GGA-PBEsol predicts that a (100)-oriented surface of AgCuS (silver copper sulfide) (space group #63) (3.9 Å film) has an ionisation energy of 5.4 eV.
PBE+D3 gives a (11-20)-oriented surface of Mg5S4Se (space group #160) (6.0 Å film) an ionisation energy of 5.8 eV.
HSE gives a thin film exposing the (001) face of TiO2 (titanium oxide) (about 9 Å thick, with S for the outermost O) an ionisation energy of 7.9 eV.
HSE06@PBE predicts that a (100)-oriented surface of CdHgZnTe3 (cadmium mercury zinc telluride) (space group #44) (9.0 Å film) has an ionisation energy of 5.5 eV.
AM05 gives a (10-10)-oriented surface of wurtzite AlAs (space group #186) (10.4 Å film) an ionisation energy of 5.2 eV. Experiment gives AlAs (F-43m) an ionisation energy of 6 eV.
r²SCAN predicts that a (11-20)-oriented surface of SnSi4C3Ge2 (space group #160) (3.5 Å film) has an ionisation energy of 4.8 eV.
PBE0@PBE predicts that a (10-10)-oriented surface of wurtzite GaP (16.8 Å film) has an ionisation energy of 6.0 eV. Measurements on GaP (F-43m) find an ionisation energy of 6.01 eV.
GGA-PBEsol predicts that a (010)-oriented surface of AlBN2 (space group #26) (15.0 Å film) has an ionisation energy of 5.3 eV.
HSE06@PBE predicts that substitutional gallium on the mercury site in a sheet of HgSO4 (1 in 4) (remark: doubtful) has an ionisation energy of 7.0 eV.
GGA-PBE predicts that a (11-20)-oriented surface of NaYO2 (sodium yttrium oxide) (space group #166) (6.8 Å film) has an ionisation energy of 4.2 eV.
revPBE+D3(BJ) predicts that a (010)-oriented surface of lautite (CuAsS) (3.8 Å film) has an ionisation energy of 5.0 eV.
HSE06@PBE gives a 2D sheet of Sn3GeS4Se4 (space group #156) (1 layer) (remark: doubtful) an ionisation energy of 6.7 eV.
HSE06@PBE predicts that a 2D sheet of BiBr3 (bismuth bromide) (space group #12) (1 layer) has an ionisation energy of 7.7 eV.
DFT-LDA predicts that a (100)-oriented surface of cassiterite (SnO2) (12.1 Å film) has an ionisation energy of 8.5 eV. As measured, SnO2 (P42/mnm) has an ionisation energy of 7.9 eV (valence band maximum relative to vacuum).
GGA-PBE gives a (110)-oriented surface of zinc-blende SiGe (5.9 Å film, hydrogen-capped) an ionisation energy of 4.7 eV.
r2SCAN+D4 predicts that a 2D sheet of Bi5SbSeTe8 (space group #8) (2 layers) (remark: doubtful) has an ionisation energy of 5.1 eV.
revPBE predicts that a 2D sheet of Sn4S5Se3 (remark: doubtful) has an ionisation energy of 6.1 eV.
GGA-PBEsol gives a (110)-oriented surface of Zn3SO2 (space group #36) (10.2 Å film) an ionisation energy of 6.4 eV.
r²SCAN gives a (100)-oriented surface of Ga2AlSbAs2 (space group #119) (6.2 Å film) an ionisation energy of 5.0 eV.
GGA-PBE gives the (10-10) surface of Mg2ZnO3 (space group P-3m1) (10.4 Å film) an ionisation energy of 4.0 eV.
HSE06@PBE gives a (100)-oriented surface of In2SeS (space group #31) (8.2 Å film) an ionisation energy of 6.3 eV.
HSE gives a 2D sheet of GeSe an ionisation energy of 4.3 eV.
PW91 gives a 2D sheet of Hf2ZrSe3S3 an ionisation energy of 6.0 eV.
HSE gives a thin film exposing the (110) face of ZnGeAs2 (about 8 Å thick) an ionisation energy of 5.3 eV.
GGA-PBE predicts that a (11-20)-oriented surface of LaYO3 (lanthanum yttrium oxide) (space group #156) (7.6 Å film) has an ionisation energy of 4.2 eV.
GGA-PBEsol gives a (100)-oriented surface of Si3GeSn2 (space group #119) (8.3 Å film, hydrogen-capped) an ionisation energy of 4.5 eV.
HSE06@PBE gives a (11-20)-oriented surface of Li2TaNbO6 (lithium tantalum niobium oxide) (space group #148) (5.2 Å film) (remark: doubtful: the cells may differ in a second way, such as a distortion that only some of them made, so their differences needn't come from the stated change) an ionisation energy of 7.8 eV.
HSE06@PBE gives the (11-20) surface of wurtzite ZnS (space group P63mc) (9.5 Å film) an ionisation energy of 7.0 eV. Experimentally, ZnS (phase not stated) has an ionisation energy of 7.6 eV.
PBE+D3 predicts that a (010)-oriented surface of chalcostibite CuSbS2 (space group #62) (7.7 Å film) has an ionisation energy of 5.1 eV. In experiments on CuSbS2 (Pnma), the ionisation energy is 4.98 eV (surface cleaned in vacuo, no thermal treatment, Sb- and S-rich surface, XPS).
PBE+D3(BJ) predicts that a 2D sheet of LiSbSe2 has an ionisation energy of 4.6 eV.
GGA-PBE predicts that a (100)-oriented surface of ZnSnO3 (zinc tin oxide) (space group #12) (19.0 Å film) has an ionisation energy of 6.1 eV.
HSE predicts that a 2D sheet of BiSbTe3 (space group #160) (1 layer) (remark: doubtful) has an ionisation energy of 5.4 eV.